We ran r2SCAN+U+rVV10 on BC₉N₂ (Cm) and found that its exfoliation energy (E_exf) is 43.7 meV Å⁻² and its exfoliation energy E_exf (dispersion term omitted) is 27.8 meV Å⁻². When Li₃Al₃Sb₂Te₂Br₂ (P4̄m2) is calculated with DD-RSH-CAM with spin-orbit coupling, the calculated difference between the lowest direct and fundamental band gaps (E_dir − Eg) in DD-RSH-CAM is 0.00 eV.